LDA predicts that Ge at the Ga position (Ge_Ga) in cubic MoMnFeGa [#216] (site fraction 1/8) (remark: doubtful: it includes the strain energy of another functional's geometry) has an energy of substitution of 0.06 eV. PBEsol gives a neutral Co-site vacancy (V_Co) in cubic Rh7Co [#225] (32-atom supercell, Rh-rich conditions) (remark: not the ground state) an E_f of 1.88 eV. r2SCAN gives a neutral interstitial B atom (B_i) in tetragonal Ba7Bi3O2 [#139] (24-atom simulation cell, with respect to the elemental phases) an E_f of 1.90 eV. TASK gives a (001)-oriented orthorhombic ScNiP surface [#62] (3.5 Å thin film) a work function Φ of 1.82 eV.